With r2SCAN+rVV10 shifted to the HSE06 gap, we obtain for RbHgBrF<sub>2</sub> (No. 11) a direct-transition absorption onset at α = 1 × 10⁴ cm⁻¹ of 3.99 eV, a theoretical absorption onset energy minus bandgap of 0.29 eV, a direct-transition absorption onset at α = 10 × 10⁴ cm⁻¹ of 4.64 eV, a direct absorption coefficient at 589 nm of 0.00 per μm and a photovoltaic efficiency limit of a 0.5 μm film from direct optical transitions of 0.1 %.
With r2SCAN shifted to the HSE06 gap, we obtain for aluminum tantalate (AlTaO<sub>4</sub>) (No. 88) a direct-transition absorption onset at α = 1 × 10⁴ cm⁻¹ of 5.33 eV, a theoretical absorption onset energy minus bandgap of 0.04 eV, a direct-transition absorption onset at α = 10 × 10⁴ cm⁻¹ of 5.39 eV, a direct absorption coefficient at 589 nm of 0.00 per μm and a photovoltaic efficiency limit of a 0.5 μm film from direct optical transitions of 0.0 %.
With r2SCAN+rVV10 shifted to the HSE06 gap, we obtain for hafnium tetrachloride (HfCl<sub>4</sub>) (No. 15) a direct-transition absorption onset at α = 1 × 10⁴ cm⁻¹ of 5.35 eV, a theoretical absorption onset energy minus bandgap of 0.29 eV, a direct-transition absorption onset at α = 10 × 10⁴ cm⁻¹ of 5.53 eV, a direct absorption coefficient at 589 nm of 0.00 per μm and a photovoltaic efficiency limit of a 0.5 μm film from direct optical transitions of 0.0 %.
Calculations on MgInGaF<sub>6</sub> (No. 149) with r2SCAN shifted to the HSE06 gap yield a direct-transition absorption onset at α = 1 × 10⁴ cm⁻¹ of 5.06 eV, a theoretical absorption onset energy minus bandgap of 0.22 eV, a direct-transition absorption onset at α = 10 × 10⁴ cm⁻¹ of 5.09 eV, a direct absorption coefficient at 589 nm of 0.00 per μm and a photovoltaic efficiency limit of a 0.5 μm film from direct optical transitions of 0.0 %.
With r2SCAN+rVV10 shifted to the HSE06 gap, we obtain for C<sub>11</sub>H<sub>11</sub>NO<sub>2</sub> (No. 4) a direct-transition absorption onset at α = 1 × 10⁴ cm⁻¹ of 4.99 eV, a theoretical absorption onset energy minus bandgap of 0.19 eV, a direct-transition absorption onset at α = 10 × 10⁴ cm⁻¹ of 5.28 eV, a direct absorption coefficient at 589 nm of 0.00 per μm and a photovoltaic efficiency limit of a 0.5 μm film from direct optical transitions of 0.0 %.
With r2SCAN+U shifted to the HSE06 gap, we obtain for CaFeV(P<sub>2</sub>O<sub>7</sub>)<sub>2</sub> (No. 1) a direct-transition absorption onset at α = 1 × 10⁴ cm⁻¹ of 2.83 eV, a theoretical absorption onset energy minus bandgap of 0.05 eV, a direct-transition absorption onset at α = 10 × 10⁴ cm⁻¹ of 4.61 eV, a direct absorption coefficient at 589 nm of 0.00 per μm and a photovoltaic efficiency limit of a 0.5 μm film from direct optical transitions of 4.5 %.
Calculations on SrCa<sub>2</sub>HgF<sub>8</sub> (No. 47) with r2SCAN shifted to the HSE06 gap yield a direct-transition absorption onset at α = 1 × 10⁴ cm⁻¹ of 6.19 eV, a theoretical absorption onset energy minus bandgap of 0.90 eV, a direct-transition absorption onset at α = 10 × 10⁴ cm⁻¹ of 6.44 eV, a direct absorption coefficient at 589 nm of 0.00 per μm and a photovoltaic efficiency limit of a 0.5 μm film from direct optical transitions of 0.0 %.
With r2SCAN+rVV10 shifted to the HSE06 gap, we obtain for Cu2C3N3H5I2 (P-1) a direct-transition absorption onset at α = 1 × 10⁴ cm⁻¹ of 3.37 eV, a theoretical absorption onset energy minus bandgap of 0.06 eV, a direct-transition absorption onset at α = 10 × 10⁴ cm⁻¹ of 4.36 eV, a direct absorption coefficient at 589 nm of 0.00 per μm and a photovoltaic efficiency limit of a 0.5 μm film from direct optical transitions of 1.8 %.